{"formula": "monoclinic Rb₂ZrCl₂I₄", "sg": "C2/m", "xc": "vdW-DF3-opt2", "calculated band gap [eV]": 1.93}
{"formula": "orthorhombic intermetallic Mo₂RhCo", "sg": "Pmmm", "case": "uniaxial strain ε = +1.2% along [001]", "xc": "r2SCAN+SOC", "electronic DOS in a window of about ±0.2 eV centered on the Fermi energy [states/eV per atom]": 0.578, "average Fermi velocity [10⁵ m/s]": 5.042}
{"formula": "V2Al3", "sg": "P4/m", "case": "on the lattice of Ti2Al3", "xc": "HSE06", "calculated band gap [eV]": 0.00}
{"formula": "tetragonal SnGeO₂", "sg": "P4mm", "case": "biaxial ε∥ = -3%, (001) plane", "xc": "rVV10", "energy difference ΔE with respect to the unstrained lattice [meV per atom]": 18.32, "average in-plane normal stress (+ tensile, − compressive) [GPa]": -6.005}